First-principles data

When Y2MgPtO6 in R3, rhombohedral is calculated with r2SCAN shifted to the HSE06 gap, the ordinary refractive index at 589 nm is 2.17 and the RI at 589 nm (along c) is 2.12. When Cs3KMg2Cl8 in P-3m1 is calculated with r2SCAN+rVV10 shifted to the HSE06 gap, the ordinary refractive index at 589 nm is 1.59 and the RI at 589 nm (along c) is 1.61. When Rb4CoO4 in P-1, triclinic is calculated with r2SCAN+U shifted to the HSE06 gap, the refractive index at 589 nm at 22° to the c axis is 1.83, the principal refractive index at 589 nm (22° from a) is 1.84 and the refractive index n at 45° from [010] (λ = 589 nm) is 1.87. When TlMn(SO4)2 in P-1, triclinic is calculated with r2SCAN+U shifted to the HSE06 gap, the refractive index n at 48° from [010] (λ = 589 nm) is 1.74, the refractive index at 589 nm at 39° to the c axis is 1.94 and the principal refractive index at 589 nm (44° from a) is 1.96.